DFT results

compound  space group  case  functional  remark  result
pristine TiN(100)  -  reaction C6H9* + H2 → hexyne + H* at a full inhibitor layer of 3-hexyne (bound by hexyne → C6H9* + ½ H2; 2.8 per nm²), 1.78 nm² surface unit cell  r2SCAN+rVV10  -  H–C separation at the saddle point for the bond that forms 1.35 Å; transition-state distance of the cleaved H-H bond 1.01 Å; C-Ti interatomic distance at the TS geometry (min. of 3 bonds broken in the reaction) 2.42 Å; longest carbon–titanium distance in the transition state among the 3 such bonds broken in the reaction 3.82 Å; lower bound on the magnitude of the imaginary vibrational frequency at the transition state 743 cm⁻¹; zero-point energy correction to the transition-state energy relative to the separated reactants 0.08 eV
gas-phase ion-pair formation e⁻ + Sn(CH2Ph)Cl3 → SnCl3⁻ + CH2Ph⁺ + e⁻  -  -  r2SCAN-D4//ωB97X-D3(BJ)  not checked against measurements  0 K thermochemical threshold energy 5.47 eV
amorphous multicomponent oxide with In, Ga and Zn cations in a mole ratio of 2:1:1  -  In atom (with a share of the trapped electrons; neighbours O at 2.08, 2.19, 2.29, 2.49 and 2.51 Å; nearest metal Ga at 2.62 Å; 2.97 Å from the defect) at interstitial H (charge -1; as a hydroxyl; nearest metals In at 2.8 Å, In at 2.8 Å, In at 2.9 Å, In at 3.0 Å and In at 3.1 Å)  LAK on r2SCAN geometries  such values missed their lab check, which had only other elements; a learned potential made the glass; it may ionize in a larger cell; metals trap two of the electrons, and in HSE06 such forms are almost never as stable as charge +1; includes a lasting rearrangement of the glass  nuclear quadrupole interaction constant C_Q(¹¹⁵In) -394 MHz; quadrupole asymmetry parameter η 0.21
β-Si3N4(0001) with NH2 and NH coverages of 6.0 and 6.0 nm⁻²  -  band of the Si-N stretch of NH2 bonded to Si (mixed with the motion of the slab's own bonds; 3 modes per cell) at the reacting site before the step N-H* + Hf(NEtMe)4 → N-Hf(NEtMe)3* + HNEtMe, 1.5 nm² supercell  rev-vdW-DF2  -  mean bond length ⟨r⟩ of the stretching bonds 1.741 Å
non-crystalline HfO2 with 6.7 surface OH groups per square nanometer  -  trichloro(cyclopentadienyl)hafnium adsorbed, 1.19 nm² surface unit cell  transition-state theory on optB88-vdW//r2SCAN+rVV10  not checked against measurements; one patch of a glass that a learned potential made  Arrhenius E_a for molecular desorption at 250 °C 2.07 eV; log10 k_des (k_des in s⁻¹) for desorption of the intact molecule at 150 °C -5.5; log10 k_des (k_des in s⁻¹) for desorption of the intact molecule at 250 °C -0.7; log10 k_des (k_des in s⁻¹) for desorption of the intact molecule at 350 °C 2.4; log10 k_des (k_des in s⁻¹) for desorption of the intact molecule at 450 °C 4.7
Cl adsorbed on Si-terminated CoSi2(111)  -  2.0 chlorine atoms per square nanometre, energetically most favourable site  rev-vdW-DF2  -  Cl vibrational frequency (lowest of three modes, frozen lattice) 60 cm⁻¹; frequency ν of the second stiffest of the three localized Cl modes with the host held fixed 75 cm⁻¹; largest of the three chlorine vibration frequencies in the rigid-lattice approximation 313 cm⁻¹
La2Si2O7 with an amorphous structure  -  reaction La-O + H2O → La-OH + H-O of one molecule with one La-O bond, product state at one 2.16 Å bond chosen for a low-energy transition state, attacked La bonded to 6 O, leaving O bonded to 3 La at 127° and 138° to that bond  r2SCAN+rVV10  a learned potential made the glass; other bonds change too; the attacked bond doesn't fully break  Bader charge on the attacked La atom 2.23 e; leaving O Bader charge -1.34 e; partial charge (Bader) on the molecule's O -1.33 e; AIM charge on the hydrogen atom being transferred 0.60 e
amorphous multicomponent oxide with In, Ga and Zn cations in a mole ratio of 1:3:6  -  O atom (bonded to 4 Zn at 1.93 to 2.13 Å), pristine structure from quench run 2  r2SCAN meta-GGA  such values missed their lab check; a learned potential made the glass  NQCC C_Q for ¹⁷O 2.60 MHz; quadrupole asymmetry parameter η 0.66
clean W(110) single-crystal surface  -  ordered monolayer of the amine C18H39N (R-NH2 → RNH2*, R = octadecyl), 2-molecule cell, 4.04 molecules/nm²  BEEF-vdW on rev-vdW-DF2 geometries  this kind of calculation missed its lab check; such changes were mostly too negative  coating-induced work function change -2.70 eV
free pair of neutral krypton and barium atoms  -  lowest-energy electronic solution found, head-on encounter, energy as E_CM  scalar-relativistic LDA  not checked against measurements  turning-point distance for a collision energy of 1000 eV 0.695 Å; turning-point distance for a collision energy of 3000 eV 0.4894 Å
wurtzite GaN  P63mc  N self-interstitial paired with Al replacing Ga, charge -1, atom: N with 1 N at 1.49 Å, 2 Ga at 1.80 to 2.12 Å and 1 Al at 1.85 Å, part of the defect  PBEsol ΔSCF on r2SCAN geometries  such values missed their lab check  N 1s core-level binding energy shift from the defect-free crystal -1.04 eV
Rh  Fm-3m  open step along [11-2] on the (111) surface, unreconstructed, one layer high, from the vicinal (243) surface with terraces 8.0 Å wide, mean over the Rh atoms with 9 neighbours within 3.20 Å  DFT (PBEsol)  -  outward displacement from the bulk position normal to the vicinal surface -0.05 Å; average relative bond-length change Δd/d_bulk -0.9 %; mean energy of the filled d states (E_F set to zero) -2.61 eV